DFT results

Task: estimate the RPBE result for bulk diffusion of Si in Al (remark: the same calculation in r2SCAN missed its lab check).
Answer: relative stability of substitutional Si (energy above the lowest-energy Si state there) 0.00 eV and energy difference between the substitutional Si–vacancy pair on Al sites and the most stable state of Si there 0.59 eV